DFT results

Cs4Y3NpTe8 in R-3m by hybrid DFT (HSE06) => calculated band gap 1.6 eV
Ba6SeS3Br2 in C2/m by r2SCAN+rVV10 => calculated band gap 0.0 eV
Ca3Y3AgS8 in R-3m by hybrid DFT (HSE06) => calculated band gap 1.1 eV
CrZrS2Br2 in Pmm2 by r2SCAN+rVV10 => calculated band gap 0.0 eV
CeYGa2Br2 in P3m1 by hybrid DFT (HSE06) => calculated band gap 0.0 eV
TiNi2Cu in Pmmn by DFT (r2SCAN) => calculated band gap 0.0 eV
C6H8Cl2O4Pb2 in P21/c by r2SCAN+rVV10 => calculated band gap 4.2 eV
MgRuSn in I4mm by hybrid DFT (HSE06) => calculated band gap 0.1 eV
KMnS2 in C2/c by hybrid DFT (HSE06) => calculated band gap 1.5 eV
Al3CrO6 in Pc by hybrid DFT (HSE06) => calculated band gap 5.3 eV
Hg2ZnTe3 in Cc by hybrid DFT (HSE06) => calculated band gap 0.7 eV
CsHgI in P-3m1 by r2SCAN+rVV10 => calculated band gap 2.2 eV